DFT results

single tungsten atom substituted into the iridium lattice 4.4 Å beneath the (111) face
functional: rev-vdW-DF2
remark: this method missed its lab check on pure metals
reaction energy ΔE for host + W(s) → W-substituted host + Ir(s): -1.28 eV

substitutional gallium impurity on a host site 0.7 Å below the stepped (321) face of molybdenum
functional: rev-vdW-DF2
remark: this method missed its lab check on pure metals
energy change on replacing one molybdenum atom with gallium drawn from gaseous GaH3 less 3/2 H2, the removed atom going to solid molybdenum: -2.74 eV
E_segr from a like site at 4.0 Å depth to this site (negative if exothermic): -1.22 eV